First-principles data

Compound & Symmetry & Case & Theory & Result \\
\hline
cementite-type tricobalt carbide & - & -1.2% axial strain in the [100] direction & DFT-LDA & density of states within about 0.4 eV of the Fermi level 1.052 states/eV per atom; spin polarisation near the Fermi level -53.57 %; largest spin moment on one atom 1.082 μB \\
C4 Ta2 W1 Zr1 & Cmmm & (010)-plane biaxial strain: +3% & GGA-PBE & lattice constant a 6.551 Å; lattice constant b 8.910 Å; lattice constant c 3.277 Å; density 11.90 g/cm³; mean distance to the nearest neighbour 2.217 Å; shortest distance from C to its first shell of neighbours 2.183 Å \\